Calculated properties

The Fᵢ (q = 0) defect in CsHgAlF₆ (space group P312, trigonal) (cell size N_atoms = 27) was studied in PBEsol (remark: doubtful), where its net spin moment of the cell equals 0.311 μB and its largest spin moment on one atom equals 0.247 μB. Within N12, a neutral H vacancy in CeRuSiH (space group P4/nmm) (32-atom cell) is found to have a net spin moment of the cell of 6.666 μB and a largest spin moment on one atom of 0.750 μB. Within rev-vdW-DF2, a neutral Se vacancy (site 4 of 4) in Hf2ZrS2Se4 (space group P3m1) (36-atom cell) (remark: doubtful: the moment doesn't fit the electron count, so bands are partly filled on this k-mesh) is found to have a net spin moment of the cell of 1.446 μB and a largest spin moment on one atom of 0.214 μB. The Va_O (q = 0) defect (site 1 of 4) in ZrVO₄ (space group C2/m, monoclinic) (cell size N_atoms = 36) was studied in r2SCAN, where its net spin moment of the cell equals 8 μB and its largest spin moment on one atom equals 1.432 μB. Within HSE06+D3(BJ), Sb substituting for Te (site 2 of 3) in Ti2Pt2Se5Te3 (space group P3m1) (1 in 9) is found to have a net spin moment of the cell of 0.530 μB and a largest spin moment on one atom of 0.220 μB. Within SCAN0, the v_Ti (q = 0) defect (site 1 of 3) in Ti₃SiO₈ (space group Pm, monoclinic) (cell size N_atoms = 24) is found to have a net spin moment of the cell of 2 μB and a largest spin moment on one atom of 0.781 μB. Within PBEsol, the Al_P (q = 0) defect (site 3 of 3) in Ga₅AlP₃Sb₃ (space group Pmm2, orthorhombic) (cell size N_atoms = 24) (remark: doubtful) is found to have a net spin moment of the cell of 0.397 μB and a largest spin moment on one atom of 0.068 μB. Within r2SCAN, the Pb_Ga defect in GaSBr (space group Pmn2₁, orthorhombic) (site fraction 1/8) is found to have a net spin moment of the cell of 1 μB and a largest spin moment on one atom of 0.267 μB. Within mBJ, the Te_Cl defect in FrCdCl₃ (space group P6₃/mmc, hexagonal) (site fraction 1/18) is found to have a net spin moment of the cell of 1 μB and a largest spin moment on one atom of 0.511 μB. The Ir_Nb defect in rhombohedral LiNbO₃ (space group R3c, rhombohedral) (site fraction 1/8) was studied in PBEsol+SOC (remark: doubtful: the moment doesn't fit the electron count, so bands are partly filled on this k-mesh), where its net spin moment of the cell equals 1.177 μB, its largest spin moment on one atom equals 0.604 μB and its largest orbital moment on one atom, in size equals 0.209 μB. Within PBEsol, the Zn_Si defect (site 2 of 2) in two-layer pseudowollastonite (CaSiO₃) (site fraction 1/6) is found to have a net spin moment of the cell of 2 μB and a largest spin moment on one atom of 0.448 μB. Within r2SCAN, the As_Te defect (next to 1 Cd and 3 Hg) in Cd₃Hg₂SeTe₄ (space group R3m, rhombohedral) (site fraction 1/16) (remark: doubtful: the moment doesn't fit the electron count, so bands are partly filled on this k-mesh) is found to have a net spin moment of the cell of 0.555 μB and a largest spin moment on one atom of 0.056 μB.